Calculated properties

GGA-PBE gives Ge₂NiTi (space group Pmn2₁, orthorhombic) a density of states within about 0.2 eV of the Fermi level of 0.485 states/eV per atom. rev-vdW-DF2 predicts that PbGeBiAs (space group R3m) (-0.75% biaxial strain in the (10-10) plane) has a density of states within about 0.2 eV of the Fermi level of 0.361 states/eV per atom, a mean Fermi velocity of 9.578 10⁵ m/s, an energy relative to the unstrained cell of 0.969 meV/atom and a mean in-plane stress, positive in tension of -0.725 GPa. PET-MAD-S 1.6 (machine-learned potential) gives AuCu2AsTe4 (space group P-42m) a shear modulus (Hill average) of 11.04 GPa, a Young's modulus (Hill average) of 30.97 GPa, an elastic constant C11 of 65.60 GPa, an elastic constant C12 of 48.40 GPa, an elastic constant C13 of 46.35 GPa and an elastic constant C33 of 63.43 GPa. r2SCAN meta-GGA predicts that InN₂Y (space group P3̄m1, trigonal) has a computed band gap of 1.2 eV. DFT-LDA gives N₂ScY (space group Cm, monoclinic) an energy of formation of -2.2 eV/atom. rigid-ion Morse (force field) predicts that GeMg₂O₆Sn (space group R3, rhombohedral) ((0001) plane strained biaxially by -0.5%) has a volume of 11 Å³/atom. GGA-PBEsol gives LiMoOS (space group R3m, rhombohedral) a lattice constant a of 2.973 Å, a lattice constant c of 18.44 Å, a density of 5.327 g/cm³, a mean distance to the nearest neighbour of 2.134 Å, a shortest distance from O to its first shell of neighbours of 1.975 Å and a longest distance from O to its first shell of neighbours of 2.225 Å. DFT-LDA gives NiSc (space group Pm-3m) (-3% biaxial strain in the (001) plane) a mean Fermi velocity of 6.079 10⁵ m/s and a mean in-plane stress, positive in tension of -6.341 GPa.